HfS2 (P-3m1) with Ta on 4.17% of the Hf sites (6.2×10²⁰ cm⁻³), bulk layered crystal, periodic array of neutral dopants, at the undoped r2SCAN+rVV10 lattice, site symmetry -3m, no spin-orbit coupling; r2SCAN on r2SCAN+rVV10 geometries (remark: not checked against measurements; another form is close in energy, and other methods may prefer it; its carriers are neither clearly free nor bound); total magnetic moment per dopant: 0.96 μB; spin magnetic moment at the Ta site: 0.37 μB; magnetic moment on the nearest neighbors of Ta: 0.01 μB
2H-MoTe<sub>2</sub> (P63/mmc) containing 1.6×10²¹ cm⁻³ substitutional Ta_Mo defects (12.5% of Mo sites), neutral dopants periodically arranged in the layered bulk, cell fixed to the undoped r2SCAN+rVV10 one, spin-orbit interaction omitted; TASK on r2SCAN+rVV10 geometries (remark: not checked against measurements); total magnetic moment per dopant: 0.39 μB
β-Ga₂O₃ (space group C2/m) doped with 3.2×10²¹ cm⁻³ Pb (8.33% substitution on the Ga sublattice), r2SCAN cell dimensions of the dopant-free crystal, periodic neutral dopants on 6-coordinate sites with O ligands, local point group m, spin-orbit effects excluded; HSE06 on r2SCAN geometries (remark: not checked against measurements); total magnetic moment per dopant: 1 μB; spin magnetic moment at the Pb site: 0.38 μB; magnetic moment on the nearest neighbors of Pb: 0.59 μB
2H-stacked MoS<sub>2</sub> (P63/mmc) in which fluorine substitutes for 1% of the sulfur atoms (impurity density 3.7×10²⁰ cm⁻³), bulk layered, fixed cell of the undoped crystal (r2SCAN+rVV10), periodic neutral dopants, mirror-only m site, SOC excluded; r2SCAN on r2SCAN+rVV10 geometries (remark: not checked against measurements; another form is close in energy, and other methods may prefer it); total magnetic moment per dopant: 1 μB; spin magnetic moment at the F site: 0.05 μB; magnetic moment on the nearest neighbors of F: 0.83 μB
2H-MoSe2 (P63/mmc) with Tc on 4.17% of the Mo sites (6.7×10²⁰ cm⁻³), bulk layered crystal, periodic array of neutral dopants, at the undoped r2SCAN+rVV10 lattice, site symmetry mm2, no spin-orbit coupling; r2SCAN on r2SCAN+rVV10 geometries (remark: not checked against measurements; another form is close in energy, and other methods may prefer it); total magnetic moment per dopant: 1 μB; spin magnetic moment at the Tc site: 0.50 μB; magnetic moment on the nearest neighbors of Tc: 0.06 μB
InGaZnO<sub>4</sub> (space group R3m) doped with 1.4×10²¹ cm⁻³ Mn on 11.1% of the In sites, Ga/Zn layer-ordered crystal, periodic neutral dopants, pristine r2SCAN cell, no SOC; TASK on r2SCAN geometries (remark: not checked against measurements); total magnetic moment per dopant: 4 μB; spin magnetic moment at the Mn site: 3.96 μB; magnetic moment on the nearest neighbors of Mn: -0.16 μB
4H-SiC (P63mc) doped with 7.6×10²⁰ cm⁻³ O (1.56% of the Si sublattice), neutral dopants in a periodic supercell, hexagonal site with 4 C neighbours, lattice fixed at the undoped host's r2SCAN values, site symmetry m, without spin-orbit coupling; LAK on r2SCAN geometries (remark: not checked against measurements; another form is close in energy, and other methods may prefer it); total magnetic moment per dopant: 2 μB; spin magnetic moment at the O site: 0.13 μB; magnetic moment on the nearest neighbors of O: 0.81 μB
AlP (F-43m) with Ge on 3.12% of the P sites (7.6×10²⁰ cm⁻³), periodic array of neutral dopants, at the undoped r2SCAN lattice, site symmetry -43m, no spin-orbit coupling; DFT-r2SCAN (remark: not checked against measurements; another form is close in energy, and other methods may prefer it; its carriers are neither clearly free nor bound); total magnetic moment per dopant: 0.96 μB; spin magnetic moment at the Ge site: 0.17 μB; magnetic moment on the nearest neighbors of Ge: 0.06 μB